First-principles data

formula  space group  method  remark  maximum zone-center phonon frequency (no LO-TO splitting) [cm-1]
TiRhCu2  P4/nmm, no. 129  GGA-PBEsol  without LO-TO splitting  287
InHCl  I4/mmm, no. 139  HISS  without LO-TO splitting  4465